Simulation summary

Formula & Symmetry & Case & Functional & Remark & Result \\
\hline
HCl in an aqueous medium & - & singlet & B3LYP-D4/C-PCM with no outer waters & - & harmonic wavenumber 2854 cm-1 \\
unsupported 5-cation-layer HfO₂ (111) slab cleaved from the cubic Fm-3m phase & - & clean slab with symmetry constraints & r²SCAN on r²SCAN+rVV10 geometries & not checked against measurements & polymorph energy of the bulk from which the slab was cut, measured from the monoclinic (P21/c) bulk 233.2 meV per cation \\
β-Si₃N₄(0001) (NH₂: 6.0 nm⁻², NH: 6.0 nm⁻²) & - & gain peak (mostly the antisymmetric deformation of CH3 bonded to Si) in the infrared difference spectrum (after less before, reacting groups only, field normal to the surface, 20 cm-1 line width) of the step N-H* + SiMe3Cl → N-SiMe2Cl* + CH4, cell covering 1.5 square nanometres & r²SCAN+rVV10 & not checked against measurements; the product may have lower forms & IR intensity gain per cell, expressed as a single line of equal peak height 5.4 km/mol \\
isolated neutral S–Os atom pair & - & lowest electronic state obtained, classical binary collision, repulsive part of the potential only, energy in the centre-of-mass frame & scalar-relativistic PBE0 & not checked against measurements & momentum-transfer cross section at 100 eV 3.95 Å²; momentum-transfer cross section at 300 eV 2.52 Å²; momentum-transfer cross section at 1000 eV 1.36 Å²; momentum-transfer cross section at 3000 eV 0.697 Å² \\
InGaZnO4 (R3m) with Ta on 25% of the Zn sites (3.1×10²¹ cm⁻³) & - & crystal with Ga and Zn in separate layers, periodic array of neutral dopants, at the undoped r2SCAN lattice, site symmetry m, no spin-orbit coupling & r2SCAN & the same calculation in HSE06 missed its lab check; another form is close in energy, and other methods may prefer it & calculated band gap change of the undoped host at the same electron concentration in a jellium background -0.028 eV; absorption-edge upshift ΔE (undoped host + jellium, same electron concentration n) 2.698 eV; Drude effective mass of the pure host with as many conduction electrons on a homogeneous positive background 0.786 m_e; unscreened plasma frequency of the undoped host with the same number of electrons in a jellium background 3.28 eV \\
Si₀.₅Ge₀.₅(100)(2×1) surface with one hydrogen atom bonded to each end of every dimer & - & Al atom (in C2H6Al; bonded to 2 C, and to Ge of the surface) of reacted AlMe3 (split into C2H6Al (on Ge) and CH3 (on Si)), areal coverage of 0.82 per square nanometer & r²SCAN+rVV10 & one random arrangement of the alloy; other products may be lower & shortest Al-C bond distance 1.95 Å; longest Al–C bond length 1.96 Å; adsorbate–substrate bond distance d(Al–Ge) 2.49 Å; height along the surface normal, measured from the adsorbate-free slab's topmost heavy atom 2.2 Å \\
antipolar Pbca phase of HfO₂ with 18.8% Ge substitution on the cation sublattice & - & σ = 0, single SQS configuration, Hf₂₆Ge₆O₆₄ & PBEsol & not checked against measurements & pseudocubic short-axis length 4.959 Å; second-longest pseudocubic lattice parameter 5.023 Å; longest pseudocubic lattice constant 5.169 Å \\
Fe(C₃H₇NO₂)(OH)(H₂O)₄²⁺ (aq) & - & octahedral, sextet, ligand bound by 1 carboxyl O, protonated at amine N; ligand, in any protonation state: β-alaninate & B3LYP-D4/C-PCM with no outer waters & - & Fe–O(carboxyl) bond length 2.042 Å; bond distance between iron and the hydroxyl oxygen 1.840 Å; shortest Fe–OH2 bond length 2.076 Å; d_max(Fe–OH2) 2.131 Å \\
dissociation of adsorbed CH₂CH into CH₂C* and H* on Al-terminated Al₃Ti(110) & - & - & rev-vdW-DF2 & - & carbon-hydrogen distance in the activated complex (bond being broken) 1.73 Å; imaginary frequency of the transition state (magnitude, rigid slab) 378 cm-1; net Bader charge on the adsorbate in the activated complex -2.22 e; ZPE(TS) − ZPE(reactant state) -0.15 eV \\
amorphous InGaZnO₄ & - & O atom (bonded to 2 In, 1 Ga and 1 Zn; 3.08 Å from the defect) at an O vacancy (charge +2; the missing O was bonded to 2 In and 2 Zn; nearest metals Zn at 2.2 Å, In at 2.4 Å, In at 2.4 Å, Ga at 3.0 Å and Zn at 3.5 Å) & LAK on r²SCAN geometries & such values missed their lab check; a learned potential made the glass; includes a lasting rearrangement of the glass & C_Q (e²qQ/h) of ¹⁷O 2.81 MHz \\
SiCl4 adsorbed on bare zinc-blende ZnS(110) & - & 0.82 intact molecules per nm² & r²SCAN+rVV10 & at best metastable, as a reacted form is lower in r2SCAN+rVV10 & deformation energy of the surface 0.03 eV; energy cost of distorting the adsorbate from its free geometry to its adsorbed geometry 0.02 eV; adsorbate-surface interaction energy relative to the deformed fragments -0.61 eV; adsorption energy contribution from nonlocal vdW correlation -0.34 eV; change in zero-point energy upon adsorption 0.01 eV; harmonic wavenumber of the highest-frequency adsorbate mode 623 cm-1 \\
amorphous 1:3:2 indium-gallium-zinc oxide & - & O atom (bonded to 2 In and 2 Zn at 1.95 to 2.14 Å), no defects, quench #2 & r2SCAN & such values missed their lab check; a learned potential made the glass & C_Q (e²qQ/h) of ¹⁷O -2.23 MHz; asymmetry parameter η of the electric field gradient tensor 0.72 \\
silicon & - & yttrium interstitial, net magnetization 0 μB (q = +3), 1 μB (q = +2) & HSE06 & such barriers missed their lab check, and real ones can be far lower & ΔE_b for e⁻ capture (Marcus), initial charge state +3 2.46 eV; classical thermal barrier for hole capture from the 1D configuration-coordinate model, starting charge state +2 0.11 eV; non-radiative hole-capture barrier by Marcus theory, starting from charge state +2 0.13 eV \\
gallium nitride & - & ruthenium substitutional on gallium, best-case growth conditions for incorporation, μ_Ru = -0.79 eV and μ_Ga = -0.27 eV with the elemental standard states as zero & r²SCAN with HSE06 band edges & an unsure finite-size correction; not checked against measurements & defect formation energy ΔH_D,q (q = +3, E_F = E_V) 1.88 eV \\
Ru(0001) (clean surface) & - & tetrakis(dimethylamido)hafnium adsorbed on a full inhibitor layer of pivalic acid (bound by tBuCOOH → C5H9O2* + ½ H2; 3.8 per nm²), less one molecule per cell,, cell footprint 1.57 nm² & optB88-vdW//r²SCAN+rVV10 & not checked against measurements & adsorption energy of the intact molecule, negative when bound -1.27 eV \\
amorphous Ga-Zn oxide (Ga:Zn = 1:5) & - & O atom (bonded to 4 Zn; 3.44 Å from the defect) at interstitial H (charge -1; as H on metal; nearest metals Zn at 1.6 Å, Zn at 1.7 Å, Zn at 2.2 Å, Zn at 2.8 Å and Zn at 3.2 Å) & r2SCAN & not checked against measurements; a learned potential made the glass; usually not the lowest form at this charge; includes a lasting rearrangement of the glass; without the cell's charged background, about 0.2 eV higher per unit of positive charge; with the core hole its sign may differ & O 1s BE shift (initial state only) vs. mean O BE of the defect-free film -0.31 eV; O 1s binding energy shift without final-state effects, relative to the same atom in the absence of the defect -0.20 eV \\
one K atom on free-standing graphene with a single C vacancy & - & - & HSE06+rVV10 on r²SCAN+rVV10 geometries & the same calculation in r2SCAN+rVV10 missed its lab check & E_b at the lowest-energy site, relative to the free atom (positive = bound) 2.54 eV; energy of the transition state for crossing the sheet, with the free atom as zero 6.49 eV; ΔE at the most stable site, relative to an adatom on the defect-free sheet -1.20 eV; E_TS for penetration vs. adatom on the pristine sheet 7.83 eV \\
a Ga dangling bond (backed by three N) near the interface of SiO2 on the polar faces of GaN & - & 0.7 Å into the GaN from interface 1, the Ga face, (0001), of GaN against SiO2, total charge 0, reaction: Ga• + H2 → Ga-H + H & RPBE & one path at one site in one model; the released atom ends up bonded, not free; the reactants have a lower arrangement; not checked against measurements & forward barrier height 0.81 eV; total-energy change from initial to final state 0.26 eV \\
amorphous indium zinc oxide with an atomic In:Zn ratio of 1:1 & - & O atom (neighbours Zn at 1.95 Å (which has 4 O), Zn at 2.04 Å (4 O), In at 2.21 Å (5 O), In at 2.23 Å (6 O)), no defects, quench #3 & HSE06 ΔSCF on r²SCAN geometries & not checked against measurements; a learned potential made the glass & ΔE_B(O 1s) with respect to the pristine-film O average -0.17 eV \\
the gas-phase ligand exchange HfI4 + AlH3 → HfHI3 + AlH2I & - & - & ωB97X-D3(BJ) & - & change in entropy from reactants to products at 298 K and 1 bar 37.3 J/(mol K); ΔZPVE from reactants to products 2.8 kJ mol⁻¹ \\
amorphous indium gallium oxide with an atomic In:Ga ratio of 3:1 & - & In atom (bonded to 5 O; 2.68 Å from the defect) at interstitial H (charge +1; as a hydroxyl; nearest metals In at 2.5 Å, In at 2.7 Å, In at 2.7 Å, Ga at 2.8 Å and Ga at 2.9 Å) & r2SCAN & such values missed their lab check, which had only other elements; a learned potential made the glass; includes a lasting rearrangement of the glass & C_Q(¹¹⁵In) 245 MHz; asymmetry parameter η of the electric field gradient tensor 0.47 \\
Hf-substituted anatase TiO₂ (1 Hf on Ti sites per 8 formula units) & - & (101) film at -2% biaxial strain, space group Cm, the ideal anatase cell's axes & PBEsol & the same calculation in r2SCAN+rVV10 missed its lab check; the cell is polar, so this may be a frozen ferroelectric's response; r2SCAN+rVV10 missed a lab check of how strain shifts anatase's soft mode & ω_soft (E ∥ a) 103 cm-1; soft-mode frequency (E ∥ b) 132 cm-1; frequency of the soft mode polarized along c 301 cm-1; relative contribution of the soft mode to the lattice dielectric constant along a 0.11; soft-mode fraction of the ionic dielectric constant along b 0.14; soft-mode fraction of the ionic dielectric constant along c 0.29 \\
OH-terminated amorphous SiO₂ (4.1 OH nm⁻²) & - & tricarbonyl(trimethylenemethane)ruthenium adsorbed, 1.45 nm² surface unit cell, gas-phase pressure of 10 Pa & transition-state theory on r²SCAN+rVV10 & not checked against measurements; one patch of a glass that a learned potential made; the reference surface relaxed to a lower form; the slab has a lower form & common logarithm of the fraction of sites occupied by the intact molecule at equilibrium at 250 °C, disregarding reactions -6.3 \\
H-transfer step from adsorbed CH₃CH₂CH to the Mo(321) surface, CH₃CH₂CH* → CH₃CH₂C* + H* & - & - & optB88-vdW//rev-vdW-DF2 & not checked against measurements & reaction energy relative to isolated adsorbed species, without coadsorbate interactions -0.78 eV \\
4H-silicon carbide & - & nickel interstitial, lowest-energy structure taken separately for each charge & HSE06 & not checked against measurements & (2+/1+) level relative to the valence band maximum 0.37 eV; pressure coefficient of ε(+2/+1) − E_V 12 meV/GPa; pressure coefficient of E_C − ε(+2/+1) -10 meV/GPa \\
CH₂CH₂CH₂CHCH ring adsorbed on the silicon-terminated (101̄1) face of hexagonal MoSi₂ & - & - & rev-vdW-DF2 & this method missed its lab check & E_ads (negative if bound) -1.47 eV; ΔE_f [CH₄(g)/H₂(g) reference] 3.34 eV \\
OH-terminated a-MoO₃ (4.1 OH/nm²) as a model for molybdenum native oxide & - & reaction O-[C3H9Si]* + MoO2Cl2 → O-MoOCl2(O[C3H9Si])* at a full inhibitor layer of (dimethylamino)trimethylsilane (bound by SiMe3(NMe2) + H* → SiC3H9* + C2H7N; 2.7 per nm²), less one molecule per cell,, cell footprint 1.46 nm² & ωB97M-V//r²SCAN+rVV10 & not checked against measurements; from a constrained structure, not a true saddle; one patch of a glass that a learned potential made & transition-state energy relative to the separated reactants 1.47 eV; activation barrier from the adsorbed state 2.43 eV \\
rocksalt yttrium monosulfide & Fm3̄m, cubic & J ∥ [11̄0] on (110), single crystal, Fuchs-Sondheimer-type diffuse surfaces with p = 0 & r²SCAN + a Boltzmann size-effect model & not checked against measurements; its bulk resistivity comes from a calculation that missed its lab check & thin-film resistivity at 295 K and 5 nm thickness 36.4 uOhm cm; thin-film resistivity at 295 K and 10 nm thickness 29.5 uOhm cm; thin-film resistivity at 295 K and 20 nm thickness 26.3 uOhm cm \\
B1-phase AlN with Cr occupying 16.7% of cation sites & - & σ = 0, single SQS configuration, Al₄₀Cr₈N₄₈ & PBEsol & not checked against measurements; an electronic state is unsure & cell parameter a 4.063 Å \\
bare α-Al2O3(0001) & - & F atom (in F4W; bonded to W; one of 3 alike) of reacted WF6 (split into F4W (on Al and O) and 2 × F (on Al)), coverage 0.73 per nm² & PBEsol ΔSCF on r²SCAN+rVV10 geometries & not checked against measurements; other products may be lower; less sure, as electrons probably drifted into a level that the hole pulls down & chemical shift ΔE_b of the fluorine 1s binding energy relative to fluorine bonded to tungsten in WF₆ vapour -2.86 eV \\
hydroxyl-terminated wurtzite ZnO(0001) with bridging OH at a surface density of 5.6 nm⁻² & - & surface O atom (bonded to H and Zn; accepting an H bond from O; 0.6 Å above the adsorbate-free surface's top heavy atom) beside intact adsorbed acetic acid, areal coverage of 0.92 per square nanometer & HSE06 ΔSCF on r²SCAN+rVV10 geometries & the slab has an unscreened polarization field; the slab's own field lowers the top's lines by roughly 0.2 eV against the substrate's; at best metastable, as a reacted form is lower; a bond of the surface opens & O 1s binding energy (referenced to the vacuum level of the adsorbate-free surface, calibrated to one measured line) 534.14 eV; O 1s chemical shift referenced to the substrate's own O 1s line 1.03 eV \\
W(110) (clean surface) & - & reaction [S]* + Mo(NtBu)2(NMe2)2 → NMe2* + [S]Mo(NtBu)2(NMe2)* (Mo(NtBu)2(NMe2)2 = bis(tert-butylimido)bis(dimethylamido)molybdenum) at a full inhibitor layer of butanethiol (bound by BuSH → C4H9* + S* + ½ H2; 2.7 per nm²), cell footprint 1.48 nm² & rev-vdW-DF2//r²SCAN+rVV10 & not checked against measurements; an unconfirmed saddle & transition-state energy relative to the separated reactants 1.07 eV; activation barrier from the adsorbed state 1.80 eV \\